Computed values

- CdZnSSe in P3m1: MACE-MPA-0+D3(BJ) (machine-learned potential) (remark: without LO-TO splitting) top optical phonon 272 cm-1
- Pb4S2TeSe in Pm: rVV10 (remark: doubtful) hole mass (harmonic mean over directions) 0.400 m_e
- AcBr3 (actinium bromide) in P63/m: DFT (r2SCAN) mean electron mass 0.80 m_e
- Cs3SbAsCl9 in P3m1: PBE+D3(BJ) theoretical smallest direct gap 2.401 eV
- B2 cobalt aluminide, under 5 GPa pressure: BLYP volume 11.8 Å³/atom
- ZrSeTe, 2D sheet: rSCAN density of states within about 0.2 eV of the Fermi level 0.206 states/eV per atom
- MgAl2 in Fmmm: PBE+D3(BJ) volume 17.7 Å³/atom
- Ga2TeSe in P-6m2, uniaxial strain ∥ [11-20]: -0.8%: PBE+D3(BJ) volume 27.2 Å³/atom
- In2Ga3Al3N8 in Pm, +1% equibiaxial strain in (100), other strain components zero: DFT (PBEsol) theoretical band gap 1.37 eV
- BiSbSe3 in Cc, (100) in-plane biaxial strain of +1%: WC (remark: doubtful: the gap is so narrow that the bands may be inverted) hole mass (harmonic mean over directions) 0.565 m_e
- CoAg2Cu in P2/m, lattice parameters set to CoNi2Cu values: revPBE density of states within about 0.2 eV of the Fermi level 0.545 states/eV per atom, mean Fermi velocity 4.485 10⁵ m/s, spin polarisation near the Fermi level -45.74 %, largest spin moment on one atom 1.216 μB
- Au2ZnO4 in I41/amd: MACE-MPA-0 (machine-learned potential) volume 14.7 Å³/atom
- NiCuAl2 in P4/mmm, (100) in-plane biaxial strain of +0.5%: revPBE theoretical band gap 0.00 eV
- PbZnS2 in P3m1: rev-vdW-DF2 lattice constant a 3.856 Å, lattice constant c 14.46 Å, density 6.007 g/cm³, mean distance to the nearest neighbour 2.509 Å
- In2PAs in Pmn21: PBEsol+D3(BJ) theoretical smallest direct gap 0.217 eV
- Cs2Pb2Cl3Br3 in P-4m2: DFT (PBEsol) (remark: doubtful: it includes the strain energy of another functional's geometry) energy of formation -1.46 eV/atom
- InB2N2Sb in P3m1, at 1.5 GPa: rev-vdW-DF2 density of states within about 0.2 eV of the Fermi level 0.129 states/eV per atom
- titanium dioxide-II in Pbcn, under uniaxial strain of +1% in the [001] direction, other dimensions fixed: DFT (r2SCAN) energy relative to the unstrained cell 1.244 meV/atom, uniaxial stress, positive in tension 3.888 GPa
- Sn2LaTaO6 in C2/m: SevenNet-l3i5+D3(BJ) (machine-learned potential) shear modulus (Hill average) 42.44 GPa, Young's modulus (Hill average) 110.2 GPa, Poisson's ratio (Hill average) 0.299, longitudinal speed of sound in a polycrystal 4.608 km/s, transverse speed of sound in a polycrystal 2.468 km/s, elastic Debye temperature 328.6 K
- TiPt3Si3Ge in Pm, uniaxial strain ∥ [010]: +2%: PET-MAD-S 1.6 (machine-learned potential) volume 15.7 Å³/atom
- GaBNP in P3m1: PBE+D3 energy of formation -0.48 eV/atom
- CdI2-type magnesium iodide, (0001) in-plane biaxial strain of -1.6%: HSE03 theoretical smallest direct gap 4.609 eV
- TlRbPb2I6 in P4/mmm: HSE06@PBE theoretical band gap 1.84 eV
- BaSrCd4As4 in P-3m1: PBE0@PBE theoretical band gap 1.40 eV